First-principles data

a shorted capacitor of polar (Pca21) Hf0.5Zr0.5O2 (001) between Ti-ended TiN(111) electrodes (10 cation planes thick, ordered alloy, rock-salt TiN strained to fit the film, abrupt single-domain model, polarization counted from cubic fluorite) was studied in LDA on r²SCAN+rVV10 geometries (remark: the same calculation in HSE06 missed its lab check; the film became distorted at an interface), where its electron barrier Φe at the interface with negative bound polarization charge equals 0.66 eV, its φBn at the interface where P points from the film into the electrode equals 0.41 eV, its hole injection barrier at the electrode from which the polarization points away equals 3.31 eV and its p-type Schottky barrier with polarisation pointing towards the interface equals 3.56 eV. the Ru/o-Hf₀.₅Zr₀.₅O₂/Ru stack in short circuit ((111)-oriented Pca2_1 film, (0001)-oriented metal) (6 cation planes thick, ordered alloy, hcp Ru strained to fit the film, abrupt single-domain model, polarization counted from cubic fluorite, with Nb in place of all the outermost cations and 1/2 O added for each outermost cation at its top interface, polarized away from the top interface) was studied in r²SCAN+rVV10 (remark: the same calculation in HSE06 missed its lab check), where its electron barrier Φe at the interface with negative bound polarization charge equals 1.38 eV, its φBn at the interface where P points from the film into the electrode equals 2.03 eV, its hole injection barrier at the electrode from which the polarization points away equals 3.19 eV and its p-type Schottky barrier with polarisation pointing towards the interface equals 2.53 eV. Within PBEsol with a finer k-mesh on r²SCAN+rVV10 geometries, (0001)-oriented WZ Al₀.₆₇Sc₀.₃₃N between two shorted SrRuO₃(001) electrodes terminated by RuO₂ planes (8 cation planes thick, ordered alloy with zigzag chains of the rarer cation, cubic perovskite SrRuO3 strained to fit the film, single domain) (remark: the same calculation in HSE06 missed its lab check; the electrode is strained by up to 6.2%; an electrode reconstructed; an interface reacted; a band edge is near the Fermi level in r2SCAN+rVV10, so carriers may spill into the film) is found to have an electron barrier Φe at the interface with negative bound polarization charge of 2.29 eV, a φBn at the interface where P points from the film into the electrode of 1.06 eV, a hole injection barrier at the electrode from which the polarization points away of 0.06 eV and a p-type Schottky barrier with polarisation pointing towards the interface of 1.29 eV. Within PBEsol on r²SCAN+rVV10 geometries, a shorted FeCAP made of (111)-oriented Pca21 HfO₂ and (0001)-oriented, nitrogen-terminated WN electrodes (6 cation layers thick, NiAs-type WN strained to match the film, abrupt interfaces, single domain, polarization referenced to cubic fluorite) (remark: the same calculation in HSE06 missed its lab check; the electrode is strained by up to 5.0%; an electrode reconstructed) is found to have an electron barrier Φe at the interface with negative bound polarization charge of 1.75 eV, a φBn at the interface where P points from the film into the electrode of 2.56 eV, a hole injection barrier at the electrode from which the polarization points away of 2.61 eV and a p-type Schottky barrier with polarisation pointing towards the interface of 1.79 eV. Within TASK on r²SCAN+rVV10 geometries, a short-circuited metal-ferroelectric-metal capacitor with (001)-oriented Pca21 Hf₀.₅Zr₀.₅O₂ and RuAl(110) electrodes (6 cation layers thick, ordered alloy, CsCl-type RuAl strained to match the film, abrupt interfaces, single domain, polarization relative to cubic fluorite) (remark: the same calculation in HSE06 missed its lab check; the film is so thin that its interfaces distort its middle) is found to have an electron barrier Φe at the interface with negative bound polarization charge of 1.96 eV, a φBn at the interface where P points from the film into the electrode of 1.87 eV, a hole injection barrier at the electrode from which the polarization points away of 3.38 eV and a p-type Schottky barrier with polarisation pointing towards the interface of 3.47 eV. a shorted capacitor of wurtzite AlN (0001) between Pd(111) electrodes (8 cation planes thick, fcc Pd strained to fit the film, abrupt single-domain model) was studied in PBEsol with a finer k-mesh on r²SCAN+rVV10 geometries (remark: the same calculation in HSE06 missed its lab check), where its electron barrier Φe at the interface with negative bound polarization charge equals 3.10 eV, its φBn at the interface where P points from the film into the electrode equals 2.76 eV, its hole injection barrier at the electrode from which the polarization points away equals 1.11 eV and its p-type Schottky barrier with polarisation pointing towards the interface equals 1.45 eV. a wurtzite GaN(0001) capacitor with shorted MoSi₂(110) electrodes (8 cation planes thick, tetragonal MoSi2 strained to fit the film, single domain) was studied in HSE06 band edges on the r²SCAN+rVV10 line-up (remark: this method missed its lab check; the electrode is strained by up to 5.8%; an electrode reconstructed; an interface reacted; in GaN, electron barriers came out too high and hole barriers too low), where its electron barrier Φe at the interface with negative bound polarization charge equals 1.10 eV, its φBn at the interface where P points from the film into the electrode equals 1.75 eV, its hole injection barrier at the electrode from which the polarization points away equals 2.14 eV and its p-type Schottky barrier with polarisation pointing towards the interface equals 1.49 eV. Within r²SCAN+rVV10, the W/o-Hf₀.₅Zr₀.₅O₂/W stack in short circuit ((001)-oriented Pca2_1 film, (110)-oriented metal) (8 cation planes thick, ordered alloy, bcc W strained to fit the film, abrupt single-domain model, polarization counted from cubic fluorite, with 1/2 O removed and 1/2 F added for each outermost cation at its top interface, polarized toward the top interface) (remark: the same calculation in HSE06 missed its lab check) is found to have an electron barrier Φe at the interface with negative bound polarization charge of 1.65 eV, a φBn at the interface where P points from the film into the electrode of 1.77 eV, a hole injection barrier at the electrode from which the polarization points away of 2.97 eV and a p-type Schottky barrier with polarisation pointing towards the interface of 2.85 eV. a shorted capacitor of tetragonal (P4mm) BaTiO3 (001) between SrO-ended SrRuO3(001) electrodes (17 cation planes thick, ending in TiO2, at -3% biaxial strain, cubic perovskite SrRuO3 strained to fit the film, abrupt single-domain model) was studied in PBEsol with a finer k-mesh on r²SCAN+rVV10 geometries (remark: the same calculation in HSE06 missed its lab check; sensitive to spin; carriers spilled into the film in r2SCAN+rVV10, so barriers and fields reflect a pinned band edge, not the interface), where its electron barrier Φe at the interface with negative bound polarization charge equals 1.11 eV, its φBn at the interface where P points from the film into the electrode equals -0.12 eV, its hole injection barrier at the electrode from which the polarization points away equals 0.76 eV and its p-type Schottky barrier with polarisation pointing towards the interface equals 1.99 eV. Within PBEsol on r²SCAN+rVV10 geometries, a short-circuited VN(111)/ZrO₂(111)/VN(111) capacitor with a ferroelectric Pca2_1 film and N-terminated electrodes (monodomain film of 6 cation layers, rocksalt VN electrodes strained to the film lattice, sharp interfaces, P relative to cubic fluorite) (remark: the same calculation in HSE06 missed its lab check; the electrode is strained by up to 6.5%; an electrode reconstructed) is found to have an electron barrier Φe at the interface with negative bound polarization charge of 0.91 eV, a φBn at the interface where P points from the film into the electrode of 1.24 eV, a hole injection barrier at the electrode from which the polarization points away of 2.92 eV and a p-type Schottky barrier with polarisation pointing towards the interface of 2.60 eV. Within spin-polarized r²SCAN+rVV10 on geometries relaxed without spin, a shorted capacitor of tetragonal (P4mm) PbZr0.5Ti0.5O3 (001) between VO2-ended SrVO3(001) electrodes (17 cation planes thick, ending in PbO, ordered alloy, cubic perovskite SrVO3 strained to fit the film, abrupt single-domain model) (remark: the same calculation in HSE06 missed its lab check; sensitive to spin; a band edge is near the Fermi level in r2SCAN+rVV10, so carriers may spill into the film) is found to have an electron barrier Φe at the interface with negative bound polarization charge of 1.56 eV, a φBn at the interface where P points from the film into the electrode of 0.49 eV, a hole injection barrier at the electrode from which the polarization points away of 1.25 eV and a p-type Schottky barrier with polarisation pointing towards the interface of 2.32 eV. a wurtzite-phase Al₀.₆₇Sc₀.₃₃N(0001) layer between two aluminum (111) contacts held at the same potential (MFM stack with abrupt interfaces, single-domain FE of 8 cation layers, lower-fraction cation in ordered zigzag chains, FCC aluminum strained to the FE lattice) was studied in HSE06 band edges on the r²SCAN+rVV10 line-up (remark: this method missed its lab check; an electrode reconstructed), where its electron barrier Φe at the interface with negative bound polarization charge equals 1.31 eV, its φBn at the interface where P points from the film into the electrode equals 1.47 eV, its hole injection barrier at the electrode from which the polarization points away equals 2.95 eV and its p-type Schottky barrier with polarisation pointing towards the interface equals 2.79 eV. Within PBEsol with a finer k-mesh on r²SCAN+rVV10 geometries, a short-circuited SrIrO₃/KNbO₃/SrIrO₃ (001) capacitor with a tetragonal P4mm film and IrO₂-terminated electrodes (tFE = 17 cation layers, KO-terminated, cubic perovskite SrIrO₃ strained to the FE lattice, sharp interfaces, single domain) (remark: the same calculation in HSE06 missed its lab check; sensitive to spin; a band edge may be pinned at the Fermi level) is found to have an electron barrier Φe at the interface with negative bound polarization charge of 0.98 eV, a φBn at the interface where P points from the film into the electrode of 0.13 eV, a hole injection barrier at the electrode from which the polarization points away of 0.56 eV and a p-type Schottky barrier with polarisation pointing towards the interface of 1.41 eV. Within RPBE on r²SCAN+rVV10 geometries, a tetragonal P4mm PbTiO₃(001) ferroelectric capacitor with Pt(001) electrodes under short-circuit boundary conditions (17 cation planes thick, ending in TiO2, fcc Pt strained to fit the film, abrupt single-domain model, with Hf in place of all the outermost cations at its top interface, polarized toward the top interface) (remark: the same calculation in HSE06 missed its lab check) is found to have an electron barrier Φe at the interface with negative bound polarization charge of 0.94 eV, a φBn at the interface where P points from the film into the electrode of 1.48 eV, a hole injection barrier at the electrode from which the polarization points away of 0.88 eV and a p-type Schottky barrier with polarisation pointing towards the interface of 0.34 eV. (0001)-oriented WZ AlN between two shorted SrIrO₃(001) electrodes terminated by IrO₂ planes (8 cation planes thick, cubic perovskite SrIrO3 strained to fit the film, single domain) was studied in spin-polarized r²SCAN+rVV10 on geometries relaxed without spin (remark: the same calculation in HSE06 missed its lab check; an electrode reconstructed; an interface reacted), where its electron barrier Φe at the interface with negative bound polarization charge equals 3.42 eV, its φBn at the interface where P points from the film into the electrode equals 2.99 eV, its hole injection barrier at the electrode from which the polarization points away equals 1.49 eV and its p-type Schottky barrier with polarisation pointing towards the interface equals 1.92 eV. WZ GaN(0001) between N-terminated WN(0001) plates with no voltage across them (monodomain ferroelectric 8 cation layers thick, NiAs-type WN constrained to its in-plane lattice, abrupt interfaces) was studied in RPBE on r²SCAN+rVV10 geometries (remark: the same calculation in HSE06 missed its lab check; an electrode reconstructed; in GaN, electron barriers came out too high and hole barriers too low), where its electron barrier Φe at the interface with negative bound polarization charge equals 1.33 eV, its φBn at the interface where P points from the film into the electrode equals 1.39 eV, its hole injection barrier at the electrode from which the polarization points away equals 0.69 eV and its p-type Schottky barrier with polarisation pointing towards the interface equals 0.64 eV. a tetragonal P4mm BaTiO₃(001) ferroelectric capacitor with Rh(001) electrodes under short-circuit boundary conditions (thickness 16 cation planes, terminated by TiO₂ at the lower and BaO at the upper interface, face-centered cubic rhodium strained to match the film, abrupt junctions, single domain, P spontaneously reversed to point to the top electrode) was studied in RPBE on r²SCAN+rVV10 geometries (remark: the same calculation in HSE06 missed its lab check), where its electron barrier Φe at the interface with negative bound polarization charge equals 0.39 eV, its φBn at the interface where P points from the film into the electrode equals 0.67 eV, its hole injection barrier at the electrode from which the polarization points away equals 1.53 eV and its p-type Schottky barrier with polarisation pointing towards the interface equals 1.25 eV. a shorted capacitor of wurtzite AlN (0001) between V(110) electrodes (8 cation planes thick, bcc V strained to fit the film, abrupt single-domain model) was studied in PBEsol with a finer k-mesh on r²SCAN+rVV10 geometries (remark: the same calculation in HSE06 missed its lab check), where its electron barrier Φe at the interface with negative bound polarization charge equals 1.44 eV, its φBn at the interface where P points from the film into the electrode equals 2.40 eV, its hole injection barrier at the electrode from which the polarization points away equals 2.81 eV and its p-type Schottky barrier with polarisation pointing towards the interface equals 1.85 eV. Within LDA on r²SCAN+rVV10 geometries, a shorted capacitor of wurtzite AlN (0001) between RuO2-ended SrRuO3(001) electrodes (8 cation planes thick, cubic perovskite SrRuO3 strained to fit the film, single domain) (remark: the same calculation in HSE06 missed its lab check; an electrode reconstructed; an interface reacted; sensitive to spin) is found to have an electron barrier Φe at the interface with negative bound polarization charge of 2.77 eV, a φBn at the interface where P points from the film into the electrode of 1.99 eV, a hole injection barrier at the electrode from which the polarization points away of 1.53 eV and a p-type Schottky barrier with polarisation pointing towards the interface of 2.30 eV. Within TASK on r²SCAN+rVV10 geometries, WZ AlN(0001) between N-terminated MoN(0001) plates with no voltage across them (monodomain ferroelectric 8 cation layers thick, NiAs-type MoN constrained to its in-plane lattice, abrupt interfaces) (remark: the same calculation in HSE06 missed its lab check; an electrode reconstructed) is found to have an electron barrier Φe at the interface with negative bound polarization charge of 4.02 eV, a φBn at the interface where P points from the film into the electrode of 4.93 eV, a hole injection barrier at the electrode from which the polarization points away of 2.00 eV and a p-type Schottky barrier with polarisation pointing towards the interface of 1.10 eV. Within LDA on r²SCAN+rVV10 geometries, a wurtzite-phase Al₀.₆₇Sc₀.₃₃N(0001) layer between two platinum (111) contacts held at the same potential (MFM stack with abrupt interfaces, single-domain FE of 12 cation layers, lower-fraction cation in ordered zigzag chains, FCC platinum strained to the FE lattice) (remark: the same calculation in HSE06 missed its lab check) is found to have an electron barrier Φe at the interface with negative bound polarization charge of 1.51 eV, a φBn at the interface where P points from the film into the electrode of 1.80 eV, a hole injection barrier at the electrode from which the polarization points away of 1.28 eV and a p-type Schottky barrier with polarisation pointing towards the interface of 0.99 eV. Within TASK on r²SCAN+rVV10 geometries, a shorted capacitor of tetragonal (P4mm) PbTiO3 (001) between RuO2-ended SrRuO3(001) electrodes (17 cation planes thick, ending in PbO, at -3% biaxial strain, cubic perovskite SrRuO3 strained to fit the film, abrupt single-domain model) (remark: the same calculation in HSE06 missed its lab check; sensitive to spin; carriers spilled into the film in r2SCAN+rVV10, so barriers and fields reflect a pinned band edge, not the interface) is found to have an electron barrier Φe at the interface with negative bound polarization charge of 2.08 eV, a φBn at the interface where P points from the film into the electrode of -0.26 eV, a hole injection barrier at the electrode from which the polarization points away of 0.49 eV and a p-type Schottky barrier with polarisation pointing towards the interface of 2.83 eV. a short-circuited capacitor of tetragonal P4mm KNbO₃(001) with TiN(001) electrodes (17 cation planes thick, ending in KO, rock-salt TiN strained to fit the film, abrupt single-domain model, polarity named as it started) was studied in spin-polarized r²SCAN+rVV10 on geometries relaxed without spin (remark: the same calculation in HSE06 missed its lab check; the electrode is strained by up to 6.0%; the film lost most of its polarization as it relaxed; carriers spilled into the film in r2SCAN+rVV10, so barriers and fields reflect a pinned band edge, not the interface; rough, as the potential in the film isn't linear), where its electron barrier Φe at the interface with negative bound polarization charge equals -0.49 eV, its φBn at the interface where P points from the film into the electrode equals -0.46 eV, its hole injection barrier at the electrode from which the polarization points away equals 2.43 eV and its p-type Schottky barrier with polarisation pointing towards the interface equals 2.41 eV. a shorted capacitor of polar (Pca21) Hf0.5Zr0.5O2 (001) between W-ended WN(0001) electrodes (8 cation planes thick, ordered alloy, NiAs-type WN strained to fit the film, abrupt single-domain model, polarization counted from cubic fluorite) was studied in self-consistent HSE06 on r²SCAN+rVV10 geometries (remark: the same calculation in HSE06 missed its lab check; the electrode is strained by up to 7.2%; a hybrid is unreliable in the metal), where its electron barrier Φe at the interface with negative bound polarization charge equals 2.51 eV, its φBn at the interface where P points from the film into the electrode equals 2.51 eV, its hole injection barrier at the electrode from which the polarization points away equals 3.27 eV and its p-type Schottky barrier with polarisation pointing towards the interface equals 3.28 eV. a wurtzite-phase Al₀.₆₇Sc₀.₃₃N(0001) layer between two tungsten (110) contacts held at the same potential (bcc tungsten constrained to the film's in-plane cell, ordered alloy 6 cationic layers thick with minority cations along zigzag chains, one domain, sharp interfaces) was studied in TASK on r²SCAN+rVV10 geometries (remark: the same calculation in HSE06 missed its lab check; the film is so thin that its interfaces distort its middle), where its electron barrier Φe at the interface with negative bound polarization charge equals 1.22 eV, its φBn at the interface where P points from the film into the electrode equals 1.88 eV, its hole injection barrier at the electrode from which the polarization points away equals 2.73 eV and its p-type Schottky barrier with polarisation pointing towards the interface equals 2.08 eV. a shorted capacitor of tetragonal (P4mm) PbZr0.5Ti0.5O3 (001) between SrO-ended SrRuO3(001) electrodes (17 cation planes thick, ending in (Zr,Ti)O2, ordered alloy, cubic perovskite SrRuO3 strained to fit the film, abrupt single-domain model) was studied in spin-polarized r²SCAN+rVV10 on geometries relaxed without spin (remark: the same calculation in HSE06 missed its lab check; sensitive to spin; a band edge is near the Fermi level in r2SCAN+rVV10, so carriers may spill into the film), where its electron barrier Φe at the interface with negative bound polarization charge equals 2.37 eV, its φBn at the interface where P points from the film into the electrode equals -0.03 eV, its hole injection barrier at the electrode from which the polarization points away equals 0.47 eV and its p-type Schottky barrier with polarisation pointing towards the interface equals 2.87 eV. Within r²SCAN+rVV10, (0001)-oriented wurtzite GaN between short-circuited silicon-terminated NiSi₂(111) electrodes (8 cation layers thick, fluorite-structure NiSi₂ strained to match the film, single domain with abrupt interfaces) (remark: the same calculation in HSE06 missed its lab check; carriers spilled into the film in r2SCAN+rVV10, so barriers and fields reflect a pinned band edge, not the interface; in GaN, electron barriers came out too high and hole barriers too low) is found to have an electron barrier Φe at the interface with negative bound polarization charge of -0.20 eV, a φBn at the interface where P points from the film into the electrode of 0.95 eV, a hole injection barrier at the electrode from which the polarization points away of 2.51 eV and a p-type Schottky barrier with polarisation pointing towards the interface of 1.35 eV. Within HSE06 band edges on the r²SCAN+rVV10 line-up, a tetragonal P4mm PbTiO₃(001) ferroelectric capacitor with Al(001) electrodes under short-circuit boundary conditions (17 cation planes thick, ending in TiO2, fcc Al strained to fit the film, abrupt single-domain model) (remark: this method missed its lab check; sensitive to the k-mesh; carriers spilled into the film in r2SCAN+rVV10, so barriers and fields reflect a pinned band edge, not the interface) is found to have an electron barrier Φe at the interface with negative bound polarization charge of 0.39 eV, a φBn at the interface where P points from the film into the electrode of 0.24 eV, a hole injection barrier at the electrode from which the polarization points away of 2.48 eV and a p-type Schottky barrier with polarisation pointing towards the interface of 2.64 eV. Within TASK on r²SCAN+rVV10 geometries, a shorted capacitor of polar (Pca21) Hf0.5Zr0.5O2 (001) between Au(111) electrodes (8 cation planes thick, ordered alloy, fcc Au strained to fit the film, abrupt single-domain model, polarization counted from cubic fluorite) (remark: the same calculation in HSE06 missed its lab check; an electrode reconstructed) is found to have an electron barrier Φe at the interface with negative bound polarization charge of 3.35 eV, a φBn at the interface where P points from the film into the electrode of 3.31 eV, a hole injection barrier at the electrode from which the polarization points away of 2.06 eV and a p-type Schottky barrier with polarisation pointing towards the interface of 2.10 eV. Within r²SCAN+rVV10, the Mo/o-Hf₀.₅Zr₀.₅O₂/Mo stack in short circuit ((001)-oriented Pca2_1 film, (110)-oriented metal) (8 cation planes thick, ordered alloy, bcc Mo strained to fit the film, abrupt single-domain model, polarization counted from cubic fluorite, with Nb in place of all the outermost cations and 1/2 O added for each outermost cation at its top interface, polarized away from the top interface) (remark: the same calculation in HSE06 missed its lab check) is found to have an electron barrier Φe at the interface with negative bound polarization charge of 2.07 eV, a φBn at the interface where P points from the film into the electrode of 1.45 eV, a hole injection barrier at the electrode from which the polarization points away of 2.54 eV and a p-type Schottky barrier with polarisation pointing towards the interface of 3.16 eV. Within PBEsol on r²SCAN+rVV10 geometries, a shorted capacitor of wurtzite Al0.67Sc0.33N (0001) between Ti-ended TiN(111) electrodes (8 cation planes thick, ordered alloy with zigzag chains of the rarer cation, rock-salt TiN strained to fit the film, abrupt single-domain model, with 1 N added for each outermost cation at its top interface, polarized toward the top interface) (remark: the same calculation in HSE06 missed its lab check; the electrode is strained by up to 5.6%) is found to have an electron barrier Φe at the interface with negative bound polarization charge of 0.48 eV, a φBn at the interface where P points from the film into the electrode of 1.74 eV, a hole injection barrier at the electrode from which the polarization points away of 2.41 eV and a p-type Schottky barrier with polarisation pointing towards the interface of 1.15 eV. Within LDA on r²SCAN+rVV10 geometries, a metal–ferroelectric–metal stack (P4mm PbTiO₃ (001) film, RuAl (001) electrodes with Ru termination, short-circuited) (17 cation-containing layers, TiO₂ facing the electrodes, RuAl of CsCl type strained into registry with the film, atomically abrupt, monodomain) (remark: the same calculation in HSE06 missed its lab check; the electrode is strained by up to 8.0%; carriers spilled into the film in r2SCAN+rVV10, so barriers and fields reflect a pinned band edge, not the interface) is found to have an electron barrier Φe at the interface with negative bound polarization charge of 0.44 eV, a φBn at the interface where P points from the film into the electrode of -0.28 eV, a hole injection barrier at the electrode from which the polarization points away of 1.16 eV and a p-type Schottky barrier with polarisation pointing towards the interface of 1.88 eV.